clean (100)-oriented TiN surface, reaction [C5H7O2]* + Ru(cymene)(chd) → [C5H7O2]Ru(cymene)* + chd (Ru(cymene)(chd) = (1,3-cyclohexadiene)(p-cymene)ruthenium) at a full inhibitor layer of acetylacetone (enol) (bound by Hacac → C5H7O2* + ½ H2; 3.4 per nm²), 1.78 nm² surface unit cell, gas-phase pressure of 10 Pa by transition-state theory on r2SCAN+rVV10 (remark: not checked against measurements; from a constrained structure, not a true saddle; with estimated vibrations) → log10 of the fraction of impinging molecules that react at 250 °C -52.1